compound; symmetry; theory; result
La₃CaN; #221; r2SCAN+rVV10; "mean Bader charge (Ca) 0.98 e; mean Bader charge (La) 0.30 e; mean Bader charge (N) -1.87 e"
ZrHfSc₃; #12; r2SCAN; "mean Bader charge (Sc) 0.92 e; mean Bader charge (Hf) -1.44 e; mean Bader charge (Zr) -1.33 e"
In₃Cu₂NiZrSc₂; #38; r2SCAN; "shear modulus 50.4 GPa; Young's modulus 131 GPa; Poisson ratio 0.30; density 7.24 g/cm³; hydrostatic bulk modulus 106 GPa; universal anisotropy index 2.5"
AcCa₂KTe₄; #10; r2SCAN + SOC; r2SCAN gap with the coupling 1.15 eV
ErPdAs; Pnma; r2SCAN; "field gradient Vzz (As) 11.4 ×10²¹ V/m²; field gradient's asymmetry (As) 0.29; quadrupole coupling size (As) 85.5 MHz; highest NQR line (As) 43.4 MHz"
Y2Cu2SnSi; P-6m2; r2SCAN; "mean Bader charge (Y) 1.71 e; mean Bader charge (Cu) -0.58 e; mean Bader charge (Sn) -1.02 e; mean Bader charge (Si) -1.25 e"
Al₂MgBa₆; #71; r2SCAN; "plasma frequency 1.32 eV; rms Fermi velocity 2.14 ×10⁵ m/s; resistivity times mean free path 65.0 ×10⁻¹⁶ Ω m²; lowest plasma frequency 1.11 eV; highest plasma frequency 1.48 eV; resistivity times mean free path along best axis 52.8 ×10⁻¹⁶ Ω m²"
SrCe(AsO4)2; I-4; r2SCAN; "energy above hull 0.0 meV/atom; cohesive energy 5.23 eV/atom; density 5.52 g/cm³"
InAu₂Te₄; #141; r2SCAN+rVV10; "mean Bader basin volume (Au) 24.0 Å³; mean Bader basin volume (In) 26.4 Å³; mean Bader basin volume (Te) 35.6 Å³"
PdTbSb₂; #129; r2SCAN; resistivity times mean free path along worst axis 34.2 ×10⁻¹⁶ Ω m²
PaPbBr₆; #148; r2SCAN+rVV10; site moments (Pa) 0.97 μB
Pt₃IrSc₂Ge₄; #115; r2SCAN; "plasma frequency 4.12 eV; rms Fermi velocity 4.62 ×10⁵ m/s; resistivity times mean free path 14.4 ×10⁻¹⁶ Ω m²; lowest plasma frequency 4.01 eV; highest plasma frequency 4.34 eV; resistivity times mean free path along best axis 12.8 ×10⁻¹⁶ Ω m²"
CoNa₅F₈; #65; r2SCAN+U; mean electron mass 47.00 electron masses
PaCoTlSe₃; #63; r2SCAN+rVV10; energy of formation -0.99 eV per atom
Li₃N₂H₄I; #36; r2SCAN; "calculated least direct gap 4.27 eV; calculated band gap with spin-orbit coupling 4.20 eV"
Zn₅Pt₄Rh; #123; r2SCAN; "colour CIELAB (L*) 80; colour CIELAB (a*) 0.00; colour CIELAB (b*) 8; colour CIELAB (C*) 8"